Computed values

At the r2SCAN+SOC level, Ga on the Sn site in YRh2Sn (space group I4/mmm, No. 139) (site fraction 1/8) shows a substitution energy E_sub of 0.0 eV.
At the HSE06 level, Pb on the Sn site in Cd2SnSiAs4 (space group I-4, No. 82) (site fraction 1/4) (remark: doubtful: it includes the strain energy of another functional's geometry) shows a substitution energy E_sub of 0.6 eV.